[r2SCAN meta-GGA] Ta2NiGe (space group No. 2) (remark: metallic, and in good metals electrons carry most of the heat): bulk over shear modulus = 2.43, longitudinal sound speed = 4.96 km/s, transverse sound speed = 2.56 km/s, mean sound speed = 2.87 km/s, Debye temperature = 345 K, minimum lattice thermal conductivity = 0.92 W/(m K)
[r²SCAN+rVV10] 1T-titanium disulfide (space group No. 164): bulk over shear modulus = 1.37, longitudinal sound speed = 5.10 km/s, transverse sound speed = 3.10 km/s, mean sound speed = 3.42 km/s, Debye temperature = 380 K, minimum lattice thermal conductivity = 0.87 W/(m K); vs measured: Debye temperature = 234 K (powder, calorimetric, from T^3 term, counting one atom per formula unit, low-temperature heat capacity)